According to r2SCAN meta-GGA, HfTaAs (Pnma) has a K0 of 180 GPa.